compound; system; method; remark; quadrupolar coupling constant CQ for nitrogen-14 [MHz]
w-aluminum nitride; Hf-Li pair (Hf_Al–Li_Al), charge 0, spin 1/2, about C1 symmetry, nucleus: N with 4 Al at 1.88 to 1.90 Å, 2.91 Å from the atom with the most spin; r²SCAN on HSE06 geometries; the sign means little, as η is near 1; 0.13